Computed values

A (100) slab of Ir3Y in C2/m (12.9 Å film) was studied in optPBE-vdW, where its near-Fermi-level density of states (DOS, window half-width ≈ 0.2 eV) equals 0.968 states/eV per atom. Within GGA-PBEsol, InAu6 in R-3 is found to have a near-Fermi-level density of states (DOS, window half-width ≈ 0.4 eV) of 0.303 states/eV per atom.